GeSiN2O (Cc) / r2SCAN / onset of strong absorption (10 per μm) 5.851 eV / reflectance at 589 nm 9.546 % / refractive index at 589 nm 1.894 / extinction coefficient at 589 nm 0.000 / refractive index at 193 nm 2.449 / extinction coefficient at 193 nm 0.447
ordered Al1.5Ga2.5C3 (Pm) / HSE06 / onset of strong absorption (10 per μm) 3.584 eV / reflectance at 589 nm 25.61 % / refractive index at 589 nm 3.049 / extinction coefficient at 589 nm 0.004 / refractive index at 193 nm 2.622 / extinction coefficient at 193 nm 2.153
ordered Hg0.2Zn0.8S0.2Te0.3Se0.5 (C2) / PBEsol / onset of strong absorption (10 per μm) 1.823 eV / reflectance at 589 nm 28.10 % / refractive index at 589 nm 3.147 / extinction coefficient at 589 nm 0.556 / refractive index at 193 nm 1.990 / extinction coefficient at 193 nm 2.178
rocksalt magnesium telluride / r2SCAN+rVV10 / onset of strong absorption (10 per μm) 3.017 eV / reflectance at 589 nm 26.27 % / refractive index at 589 nm 3.103 / extinction coefficient at 589 nm 0.000 / refractive index at 193 nm 1.744 / extinction coefficient at 193 nm 2.742